B1 PbS, Bi incorporated on the Pb sublattice (Bi_{Pb}) / r²SCAN+rVV10 / Bader charge of the Bi atom in charge state +1: 1.36 e